With r2SCAN meta-GGA, we obtain for Ca2Cu5N3 [Pmm2] an average volume per atom of 15 A^3/atom.
With DFT (PBEsol), we obtain for MgFeGe [P4/nmm, #129] an average volume per atom of 15 A^3/atom.
With r2SCAN+rVV10, we obtain for Al2GeSb2 [P63/mmc] an average volume per atom of 26 A^3/atom.
With r2SCAN+rVV10, we obtain for TbInSb2 [P3m1, #156] an average volume per atom of 32 A^3/atom.
With r2SCAN meta-GGA, we obtain for Fe6Sn2C [P-3m1, #164] an average volume per atom of 13 A^3/atom.
With r2SCAN+U, we obtain for Cu2MnSiO4 [I-42m, #121] an average volume per atom of 12 A^3/atom.
With r2SCAN+rVV10, we obtain for Co2RuSb4 [Pc] an average volume per atom of 19 A^3/atom.
Calculations on Na5Nd3Bi2O10 [P-1] with r2SCAN+rVV10 yield an average volume per atom of 15 A^3/atom.
Calculations on HfTi3O5 [Imm2] with r2SCAN+U yield an average volume per atom of 12 A^3/atom.
Calculations on B3 beryllium selenide with r2SCAN meta-GGA yield an average volume per atom of 17 A^3/atom.
Calculations on RhAu3Sb2 [Pbam, #55] with r2SCAN+rVV10 yield an average volume per atom of 20 A^3/atom.
With r2SCAN meta-GGA, we obtain for Cu6ZnSn [Pmm2] an average volume per atom of 13 A^3/atom.
With r2SCAN meta-GGA, we obtain for ScZnIn [F-43m, #216] an average volume per atom of 21 A^3/atom.
Calculations on Zn2Sn2O5 [Cmcm, #63] (no spin) with r2SCAN+U+rVV10 yield an average volume per atom of 13 A^3/atom.
Calculations on GeNb2O7 [C2] with r2SCAN+rVV10 yield an average volume per atom of 12 A^3/atom.
With r2SCAN meta-GGA, we obtain for MgZn2O3 [Immm, #71] an average volume per atom of 10 A^3/atom.